Calculated properties

HSE06 predicts that a C atom (bonded to 1 C at 1.65 Å and 3 Si at 1.92 to 1.93 Å; bonded to the added C; 6.3 Å into the 4H-SiC from the interface at the Si face (0001) of 4H-SiC) at C on Si's site (charge 0; 5.8 Å into the 4H-SiC from the interface at the Si face (0001) of 4H-SiC) in a stack of nitrided SiO2 on the polar faces of 4H-SiC (remark: one small model of the interface) has a ground-state intrinsic atomic orbital charge q$_{IAO}$ of C of -0.76 e.